{"formula": "bare monoclinic HfO2(001)", "case": "ordered monolayer of the thiol C10H5F17S (R-SH → RS* + H*, R = 1H,1H,2H,2H-perfluorodecyl, H* on a surface anion), 1.9 molecules per nm², 1 per cell", "xc": "r2SCAN+rVV10 on rev-vdW-DF2 geometries", "remark": "not checked against measurements", "monolayer formation energy per molecule from the uncoated substrate and the vapor (negative values favorable) [eV]": -2.83}
{"formula": "interstitial H in amorphous In-Ga oxide (In:Ga = 3:1)", "case": "180-atom sample no. 3, Fermi level at the conduction band minimum, against ½H2", "xc": "r2SCAN", "remark": "a learned potential made the glass; not checked against measurements", "defect formation energy at the lowest-energy site, q = +1 [eV]": -1.49, "formation energy E_f at the most favorable site for charge -1, with the -1 state restricted to the hydride [eV]": 1.35}